First-principles data

Compound, System, Functional, Remark, "Log10 of the net rate per site in s⁻¹, ignoring competing reactions (150 °C)", "Log10 of the net rate per site in s⁻¹, ignoring competing reactions (250 °C)", "Log10 of the net rate per site in s⁻¹, ignoring competing reactions (350 °C)", "Log10 of the net rate per site in s⁻¹, ignoring competing reactions (450 °C)"
amorphous HfO₂ with adsorbed O-Ru(EtCp)* (OH density 6.7 per nm²) from the reaction of Ru(EtCp)(dmpd) with O-H* that releases dimethylpentadiene (Hdmpd), "reaction Ru(EtCp)* + H2 → RuH* + EtCpH, A = 1.19 nm², P = 10 Pa", transition-state theory on HSE06-D3(BJ)//r2SCAN+rVV10, "not checked against measurements; from a constrained structure, not a true saddle; one patch of a glass that a learned potential made; the reference surface relaxed to a lower form; with estimated vibrations", -30.5, -23.2, -18.2, -14.7